First-principles data

LAK on r2SCAN geometries run on amorphous gallium zinc oxide with an atomic Ga:Zn ratio of 5:1, O atom (bonded to 2 Ga and 1 Zn at 1.83 to 2.00 Å) (the lower in coupling of 2 such), pristine, quenched model 5 (remark: such values missed their lab check; a learned potential made the glass) finished: C_Q (e²qQ/h) of ¹⁷O = -5.07 MHz
r2SCAN run on 3C-SiC (F-43m) with Zn on 6.25% of the Si sites (3.0×10²¹ cm⁻³), periodic array of neutral dopants, at the undoped r2SCAN lattice, no spin-orbit coupling (remark: not checked against measurements; its carriers are neither clearly free nor bound) finished: change in CBM energy due to doping, with the host atom cores as reference = 0.310 eV, unfolded weight at the conduction band edge Ec = 92 %, Zn contribution to the conduction band minimum = 5.0 %, Ec(minority spin) − Ec(majority spin) = 0.036 eV